At the optB88-vdW//r2SCAN+rVV10 level, the reaction Si-H* + SiH3Me → Si-SiH2Me* + H2 (SiH3Me = methylsilane) on H-capped silicon (100)-(2×1) surface, one H on each atom of the dimers (1.18 nm² cell) (remark: not checked against measurements) shows a ΔE, separated reactants → adsorbed products of -0.35 eV, a reaction energy including product desorption, relative to the separated reactants of -0.29 eV and a ΔE$_{des}$ (gaseous product) of 0.06 eV. According to rev-vdW-DF2, SiBr$_4$* dissociation into SiBr$_3$* and Br* on the Si-terminated C49-TiSi$_2$(021) surface (a < c < b) (remark: not checked against measurements) has a ΔE of reaction with adsorbates at infinite separation of -1.40 eV. According to optB88-vdW//r2SCAN+rVV10, the reaction Mo(PhEt)2 → Mo(PhEt)* + PhEt (Mo(PhEt)2 = bis(ethylbenzene)molybdenum) on amorphous Ta$_2$O$_5$ with 4.7 OH/nm² (1.27 nm² cell) (remark: not checked against measurements; one patch of a glass that a learned potential made; the slab has a lower form) has a reaction energy including product desorption, relative to the separated reactants of -0.11 eV. According to ωB97M-V//r2SCAN+rVV10, the reaction SiH2Cl* + H* → SiH2* + HCl(g) (elimination from an adsorbed fragment; the group's Cl leaves with the other site's H, and its Si atom bonds to that site) at an atom of a step's edge and the lower terrace's nearest (Si-SiH2Cl and C-H) on otherwise H-passivated 4H-SiC(000$\bar{1}$) surface with bilayer-high steps (2.62 nm² cell) (remark: not checked against measurements) has a net reaction energy to the desorbed, separated products of 1.78 eV, a surface reaction energy excluding product desorption of 1.51 eV and a desorption energy of the volatile product of 0.27 eV. According to r2SCAN+rVV10, the etch step (*Si)2(*SiH)GeH + H2O2(g) → (*Si)2GeH(OH) + *SiH(OH) (H2O2 breaking the Ge-Si dimer bond) on Si0.5Ge0.5(100)-(2×1), with one H on each dimer atom (at a site where one Ge atom starts bonded to H at 1.54, Si at 2.40, Si at 2.41, Si at 2.44 Å, 1.22 nm² cell) (remark: not checked against measurements; one random arrangement of the alloy) has a reaction energy ΔE$_r$ from the isolated reactants to the product of -4.66 eV. At the r2SCAN+rVV10 level, the reaction [C2H3O2]* + HfCl4 → Cl* + [C2H3O2]HfCl3 at a full inhibitor layer of acetic acid (bound by AcOH + OH* → C2H3O2* + H2O; 3.4 per nm²) on a-WO$_3$ with 4.1 OH/nm² (W native oxide model) (1.46 nm² cell) (remark: not checked against measurements; one patch of a glass that a learned potential made) shows a ΔE, separated reactants → adsorbed products of -0.89 eV and a reaction energy including product desorption, relative to the separated reactants of -0.05 eV. According to rev-vdW-DF2//r2SCAN+rVV10, the reaction Ru(chd)(CO)3 → C9H7O3Ru* + H* (by C-H scission; Ru(chd)(CO)3 = tricarbonyl(1,3-cyclohexadiene)ruthenium) at a full inhibitor layer of ethanol (bound by EtOH → C2H5O* + ½ H2; 5.7 per nm²) on bare ruthenium(0001) (1.57 nm² cell) (remark: not checked against measurements; no path to this product was searched; the inhibitors move aside, over an unknown barrier) has a ΔE, separated reactants → adsorbed products of -1.28 eV. At the RPBE//rev-vdW-DF2 level, the elementary step SiBrI* → SiBr* + I* on the Si-terminated (210) surface of TiSi (cell with b < c < a) (remark: not checked against measurements) shows a ΔE of reaction with adsorbates at infinite separation of 0.15 eV. At the RPBE//rev-vdW-DF2 level, the reaction Ta(N(CH3)2)2* → Ta(CH3NCH2)(N(CH3)2)* + H* on Si-terminated TaSi2(10-12) (remark: this method puts whole depositions too far uphill) shows a ΔE of reaction with adsorbates at infinite separation of 0.40 eV. According to optB88-vdW//rev-vdW-DF2, the elementary step CHNH* → CH* + NH* on Ti$_5$Si$_3$(0001) with mixed Si/Ti termination (remark: not checked against measurements; the program warned about an electronic state) has a ΔE of reaction with adsorbates at infinite separation of -1.17 eV. According to rev-vdW-DF2, the reaction CoCp(CO)2* → Co(cyclo[CCHCHCHCH])(CO)2* + H* on Co/Si-terminated CoSi(100) (remark: this method puts whole depositions too far uphill) has a ΔE of reaction with adsorbates at infinite separation of -0.24 eV. According to r2SCAN+rVV10, the reaction O-H* + Ru(tmm)(CO)3 → O-Ru(CO)3(tmm·H)* (Ru(tmm)(CO)3 = tricarbonyl(trimethylenemethane)ruthenium) at a full inhibitor layer of bis(dimethylamino)dimethylsilane (bound by SiMe2(NMe2)2 + H* → SiC4H12N* + C2H7N; 1.8 per nm²) on amorphous Al2O3 with 7.2 OH per nm² (1.11 nm² cell) (remark: not checked against measurements; one patch of a glass that a learned potential made; the slab has a lower form) has a ΔE, separated reactants → adsorbed products of 0.59 eV.